Calculated properties

cleavage by aqueous HF2⁻ of the P–O bond in the PSG cluster model PO(OH)2-OPO(OH)2, 3 additional explicit water molecules, 1 M etchant, associative mechanism / ωB97M-V/C-PCM//B3LYP-D4 (remark: this method missed its lab check) / Gibbs energy barrier at 25 °C (largest rise from the reactants or any minimum reached first): 88.6 kJ/mol / log10 of the Eyring rate per bond in s⁻¹ (25 °C, 1 mol/L of etchant): -2.7
aqueous cleavage of the Ge-Ge bond of GeH3-GeH3 (a cluster model of germanium) by F⁻ with NH4⁺, 3 additional explicit water molecules, 1 M preassociated etchant, direct pathway without adduct formation / r2SCAN-D4/SMD//B3LYP-D4 (remark: this method missed its lab check; ωB97M-V's barriers for Ge and SiGe are far above those from measured etch rates) / Gibbs energy barrier at 25 °C (largest rise from the reactants or any minimum reached first): 143.6 kJ/mol / log10 of the Eyring rate per bond in s⁻¹ (25 °C, 1 mol/L of preassociated etchant): -12.4
the aqueous cleavage of the Zr-O bond of ZrF3-OZr(OH)3 (a cluster model of ZrO2) by water, 3 further explicit waters, in pure water, hydrolysis / r2SCAN-D4/SMD//B3LYP-D4 (remark: this method missed its lab check; the metal has fewer neighbors than in many solids, so may react far more easily than its film; the metal may hold too few waters; ωB97M-V's barriers on metals are below measured ones; forms with a further bridge, which can be much lower, were left out) / Gibbs energy barrier at 25 °C (largest rise from the reactants or any minimum reached first): 46.2 kJ/mol / log10 of the Eyring rate per bond in s⁻¹ (25 °C, in pure water): 4.7
aqueous reaction Si(NHSiH3)2(NH2)-NH2 + HF + H3PO4 (Si–N cleavage, silicon nitride cluster model), 1 M pre-complexed etchant, +3 explicit H2O, associative route, alternative to the lowest route found / ωB97M-V/SMD//B3LYP-D4 (remark: this method missed its lab check; ωB97M-V's Si-N barriers are far below those from measured etch rates) / Gibbs energy barrier at 25 °C (largest rise from the reactants or any minimum reached first): 41.3 kJ/mol
aqueous scission of the germanium–silicon bond in Ge(SiH3)2(OH)-SiH3 (a molecular model for SiGe) by HF in the presence of H3O⁺, 3 further explicit waters, etchant at 1 mol/L, its parts already together, an alternative to the lowest path found, dissociative path / LC-ωPBE-D3(BJ)/SMD//B3LYP-D4 (remark: this method missed its lab check; rough, as a constrained structure stands in for a saddle; ωB97M-V's barriers for Ge and SiGe are far above those from measured etch rates) / Gibbs energy barrier at 25 °C (largest rise from the reactants or any minimum reached first): 181.9 kJ/mol
aqueous reaction in which HF breaks the Ge-Ge bond of the Ge model cluster Ge(GeH3)(OH)2-GeH3, 6 additional explicit water molecules, 1 M etchant, direct pathway without an adduct, not the lowest path found / ωB97M-V/C-PCM//B3LYP-D4 (remark: this method missed its lab check; ωB97M-V's barriers for Ge and SiGe are far above those from measured etch rates) / Gibbs energy barrier at 25 °C (largest rise from the reactants or any minimum reached first): 132.1 kJ/mol
Si–Cl bond-breaking reaction of Si(SiH3)3–Cl, a cluster model for Si following halogen-based etching, with HF2⁻(aq), 2 additional explicit water molecules, 1 M etchant, associative mechanism / r2SCAN-D4/SMD//B3LYP-D4 (remark: this method missed its lab check; rough, as its top isn't a saddle) / Gibbs energy barrier at 25 °C (largest rise from the reactants or any minimum reached first): 21.0 kJ/mol / log10 of the Eyring rate per bond in s⁻¹ (25 °C, 1 mol/L of etchant): 9.1
OH⁻ attack on a MoO2(OH)-OMoO2OH cluster representing MoO3 with Mo–O bond rupture in aqueous medium, with 4 extra water molecules treated explicitly, 1 mol L⁻¹ etchant, via hydrolysis / PBE0-D3(BJ)/SMD//B3LYP-D4 (remark: this method missed its lab check; the metal has fewer neighbors than in many solids, so may react far more easily than its film; the metal may hold too few waters; ωB97M-V's barriers on metals are below measured ones; forms with a further bridge, which can be much lower, were left out) / Gibbs energy barrier at 25 °C (largest rise from the reactants or any minimum reached first): 57.8 kJ/mol / log10 of the Eyring rate per bond in s⁻¹ (25 °C, 1 mol/L of etchant): 2.7
the aqueous cleavage of the Si-Cl bond of Si(SiH3)3-Cl (a cluster model of silicon after a halogen's etch) by water, 4 further explicit waters, in pure water, associative path / LC-ωPBE-D3(BJ)/SMD//B3LYP-D4 (remark: this method missed its lab check) / Gibbs energy barrier at 25 °C (largest rise from the reactants or any minimum reached first): 31.6 kJ/mol / log10 of the Eyring rate per bond in s⁻¹ (25 °C, in pure water): 7.3
water-induced splitting of the Si–N linkage of Si(NH2)3-NH2 (a molecular model of silicon nitride) in aqueous media, 1 further explicit water, in pure water, an alternative to the lowest path found, associative path / DLPNO-CCSD(T)/CBS//B3LYP-D4 plus ωB97M-V/SMD solvation (remark: this method missed its lab check; ωB97M-V's Si-N barriers are far below those from measured etch rates) / Gibbs energy barrier at 25 °C (largest rise from the reactants or any minimum reached first): 100.9 kJ/mol
Ge–Ge bond cleavage by water in the Ge cluster model Ge(GeH3)(OH)F-GeH3 in the aqueous phase, in neat water with 3 additional explicit waters, associative route / r2SCAN-D4/SMD//B3LYP-D4 (remark: this method missed its lab check; ωB97M-V's barriers for Ge and SiGe are far above those from measured etch rates) / Gibbs energy barrier at 25 °C (largest rise from the reactants or any minimum reached first): 127.0 kJ/mol / log10 of the Eyring rate per bond in s⁻¹ (25 °C, in pure water): -9.4
Ge-Si bond breaking by acid hydrolysis (H3O⁺, aqueous) in the GeH(SiH3)2-SiH3 cluster model of SiGe, 3 more H2O in the explicit shell, etchant at 1 mol/L, alternative route, not the lowest found, dissociative (bond breaks first) / PBE0-D3(BJ)/SMD//B3LYP-D4 (remark: this method missed its lab check; rough, as a constrained structure stands in for a saddle; ωB97M-V's barriers for Ge and SiGe are far above those from measured etch rates) / Gibbs energy barrier at 25 °C (largest rise from the reactants or any minimum reached first): 203.8 kJ/mol
aqueous-phase peracetic acid oxidation of the Si-Ge bond in a Si(GeH3)(SiH3)(OH)-GeH3 cluster representing SiGe, 1 M etchant plus 3 more explicit water molecules, one-step oxidation channel, not the lowest channel identified / r2SCAN-D4/SMD//B3LYP-D4 (remark: this method missed its lab check; a structure keeps a stray imaginary mode; ωB97M-V's barriers for Ge and SiGe are far above those from measured etch rates) / Gibbs energy barrier at 25 °C (largest rise from the reactants or any minimum reached first): 52.3 kJ/mol
aqueous Si-Si bond oxidation with H2O2 as the oxidant in the Si(OH)3-Si(GeH3)3 cluster used to model SiGe, 1 M etchant, +3 explicit H2O, multi-step oxidation / PBE0-D3(BJ)/SMD//B3LYP-D4 (remark: this method missed its lab check) / Gibbs energy barrier at 25 °C (largest rise from the reactants or any minimum reached first): 83.0 kJ/mol / log10 of the Eyring rate per bond in s⁻¹ (25 °C, 1 mol/L of etchant): -1.7
the aqueous cleavage of the Ge-O bond of Ge(OH)3-OSiH3 (a cluster model of SiGe's oxide) by water, 6 further explicit waters, in pure water, associative path / r2SCAN-D4/SMD//B3LYP-D4 (remark: this method missed its lab check) / Gibbs energy barrier at 25 °C (largest rise from the reactants or any minimum reached first): 34.6 kJ/mol / log10 of the Eyring rate per bond in s⁻¹ (25 °C, in pure water): 6.7
aqueous cleavage of the Ge-Si bond of GeH2-Si on an edge of a ten-atom cage cut from silicon and capped with H, as on a (100) face, with Si elsewhere (a cluster model of SiGe) by water, direct reaction in pure water with 3 more waters included explicitly, no intermediate adduct / r2SCAN-D4/SMD//B3LYP-D4 (remark: this method missed its lab check; rough, as its top isn't a saddle; ωB97M-V's barriers for Ge and SiGe are far above those from measured etch rates) / Gibbs energy barrier at 25 °C (largest rise from the reactants or any minimum reached first): 177.6 kJ/mol / log10 of the Eyring rate per bond in s⁻¹ (25 °C, in pure water): -18.3